DFT results

low-density a-InGaZnO4 (ρ = 4.75 g/cm³), O atom (neighbours Zn at 1.86 Å (which has 3 O), Zn at 1.90 Å (4 O), In at 2.16 Å (6 O); 2.95 Å from the defect) at an O vacancy holding one H (charge -1; as H on metal; the missing O was bonded to 1 In and 2 Ga; nearest metals Ga at 1.6 Å, Ga at 1.8 Å, In at 2.3 Å, Zn at 3.2 Å and Zn at 3.2 Å); HSE06 on r²SCAN geometries (remark: such values missed their lab check; a learned potential made the glass; metals trap two of the electrons, and in HSE06 such forms are almost never as stable as charge +1); ¹⁷O NMR quadrupolar coupling parameter C_Q -2.21 MHz; quadrupolar asymmetry parameter η_Q 0.71